Calculated properties

## In2GaAlP4 (space group P-4m2)
r²SCAN results
E_f: -0.5 eV atom⁻¹

## rhombohedral In3Al5P6Bi2 (space group R3m, #160)
r²SCAN+rVV10 results
remark: doubtful: it includes the strain energy of another functional's geometry
E_f: -0.3 eV atom⁻¹

## tetragonal Rb2CaCdAs2 (space group P-4m2, #115)
PET-MAD-S 1.6 (machine-learned potential) results
E_f: -0.8 eV atom⁻¹

## NbAl3 (space group Pm-3m)
PET-OMAD-S (machine-learned potential) results
E_f: -0.2 eV atom⁻¹
observed: NbAl3 (I4/mmm): formation enthalpy = -28.4 kcal/mol (298 K)

## monoclinic CaLi2SiSTe3 (space group Cm, #8)
r²SCAN results
E_f: -1.1 eV atom⁻¹

## monoclinic AgBi3O6 (space group P2/m, #10)
PBEsol results
E_f: -1.0 eV atom⁻¹

## orthorhombic Ga3AlP2As2 (space group Fmm2, #42)
WC results
E_f: -0.4 eV atom⁻¹

## NbMo2Ru (space group Ama2)
HSE06 results
E_f: -0.1 eV atom⁻¹

## orthorhombic CuSbTe (space group Pmn2_1, #31)
HSE06 results
E_f: 0.0 eV atom⁻¹

## tetragonal Hg2SiS4 (space group I-42m, #121)
r²SCAN results
E_f: -0.5 eV atom⁻¹

## rhombohedral MgSc2HfO6 (space group R-3, #148)
HSE06 results
E_f: -3.4 eV atom⁻¹

## monoclinic BaHBrCl (space group Pm, #6)
PET-OMat-S (machine-learned potential) results
E_f: -1.9 eV atom⁻¹

## tetragonal TiNbAl2 (space group P4/mmm, #123)
HSE06 results
E_f: -0.5 eV atom⁻¹

## monoclinic Ag2MgSnS3Se (space group Cm, #8)
r²SCAN results
E_f: -0.6 eV atom⁻¹

## In4GaPAs4 (space group R3m)
BEEF-vdW results
E_f: -0.2 eV atom⁻¹

## orthorhombic LaAg3In2 (space group Cmmm, #65)
LAK results
remark: doubtful: it includes the strain energy of another functional's geometry
E_f: -0.2 eV atom⁻¹

## monoclinic In4N3Sb (space group Pm, #6)
MS2 results
remark: doubtful: it includes the strain energy of another functional's geometry
E_f: 0.3 eV atom⁻¹

## tetragonal MgNb2Rh3 (space group P4/mmm, #123)
HSE06 results
remark: doubtful: it includes the strain energy of another functional's geometry
E_f: -0.6 eV atom⁻¹

## tetragonal LiYS2 (space group I4_1/amd, #141)
PET-MAD-S 1.6+D3(BJ) (machine-learned potential) results
E_f: -2.2 eV atom⁻¹

## orthorhombic W3TiC4 (space group Pmm2, #25)
LAK results
remark: doubtful: it includes the strain energy of another functional's geometry
E_f: -0.1 eV atom⁻¹

## orthorhombic Ca2RuNi2 (space group Immm, #71)
PBEsol results
E_f: 0.0 eV atom⁻¹

## orthorhombic Cu2ZnSiS2Se2 (space group Fmm2, #42)
MACE-MPA-0 (machine-learned potential) results
E_f: -0.5 eV atom⁻¹

## PbCdSn2Se4 (space group Pmmm)
AM05 results
E_f: -0.4 eV atom⁻¹

## triclinic Ba2Se3S (space group P1, #1)
mBEEF results
E_f: -1.6 eV atom⁻¹

## RbAgAlF6 (space group C2)
r²SCAN results
E_f: -2.8 eV atom⁻¹

## monoclinic CdHg5Se2Te4 (space group Cm, #8)
vdW-DF3-opt2 results
remark: doubtful: it includes the strain energy of another functional's geometry
E_f: -0.2 eV atom⁻¹

## rhombohedral RbAgBr2 (space group R-3m, #166)
RPA@r²SCAN results
E_f: -1.3 eV atom⁻¹

## hexagonal Hf2Ta2Al3 (space group P6/mmm, #191)
SCAN results
E_f: -0.2 eV atom⁻¹

## hexagonal NbPtMo2S8 (space group P-6m2, #187)
r²SCAN+D3(BJ) results
E_f: -0.8 eV atom⁻¹

## Ti5Ru (space group P4/mmm)
vdW-DF3-opt2 results
E_f: -0.2 eV atom⁻¹

## orthorhombic CsLiCu2Br4 (space group I222, #23)
r²SCAN+D3(BJ) results
remark: doubtful: it includes the strain energy of another functional's geometry
E_f: -1.2 eV atom⁻¹

## rhombohedral InAl4P4As (space group R3m, #160)
r²SCAN results
E_f: -0.6 eV atom⁻¹